Calculated properties

| Formula | System | Theory | Remark | Stable charge state across the a-InGaZnO4 band gap [e] |
|---|---|---|---|---|
| interstitial Ga near the interface of amorphous SiO2 on amorphous InGaZnO4 (model 2) | 0.5 Å into the amorphous InGaZnO4 from interface 2, bonded to 5 O at charge +3, bonded to 1 In + 3 O at charge +1 | DFT (r2SCAN) | one site in one model; shallow levels aren't counted; includes a wider rearrangement of the stack; the defect moves or rebonds away from this site; its depth differs with its charge | 3 |